Computed values

1. CuPt2F12 (#2): r²SCAN+rVV10 rms displacement along one axis at 298 K (Cu) 0.088 Å, rms displacement along one axis at 298 K (Pt) 0.088 Å, rms displacement along one axis at 298 K (F) 0.121 Å
2. strontium magnesium pyrophosphate (SrMgP2O7) (#14): r²SCAN rms displacement along one axis at 298 K (Sr) 0.089 Å, rms displacement along one axis at 298 K (Mg) 0.083 Å, rms displacement along one axis at 298 K (P) 0.072 Å, rms displacement along one axis at 298 K (O) 0.097 Å
3. Ba3Co3(TeO6)(PO4)2 (#150): r²SCAN+U rms displacement along one axis at 298 K (Ba) 0.095 Å, rms displacement along one axis at 298 K (Co) 0.092 Å, rms displacement along one axis at 298 K (P) 0.081 Å, rms displacement along one axis at 298 K (Te) 0.083 Å, rms displacement along one axis at 298 K (O) 0.115 Å
4. RbMnSb (#129): r²SCAN+rVV10 rms displacement along one axis at 298 K (Rb) 0.137 Å, rms displacement along one axis at 298 K (Mn) 0.116 Å, rms displacement along one axis at 298 K (Sb) 0.110 Å
5. CuAlSiSe4 (#82): r²SCAN rms displacement along one axis at 298 K (Cu) 0.128 Å, rms displacement along one axis at 298 K (Al) 0.099 Å, rms displacement along one axis at 298 K (Si) 0.094 Å, rms displacement along one axis at 298 K (Se) 0.100 Å
6. mullite-type Al5O6(BO3): r²SCAN rms displacement along one axis at 298 K (Al) 0.061 Å, rms displacement along one axis at 298 K (B) 0.066 Å, rms displacement along one axis at 298 K (O) 0.074 Å
7. GaAlTe2 (#187): r²SCAN+rVV10 rms displacement along one axis at 298 K (Ga) 0.127 Å, rms displacement along one axis at 298 K (Al) 0.130 Å, rms displacement along one axis at 298 K (Te) 0.125 Å
8. Ca3Rh2Ge3O12 (Ia-3d): r²SCAN rms displacement along one axis at 298 K (Ca) 0.078 Å, rms displacement along one axis at 298 K (Rh) 0.054 Å, rms displacement along one axis at 298 K (Ge) 0.060 Å, rms displacement along one axis at 298 K (O) 0.076 Å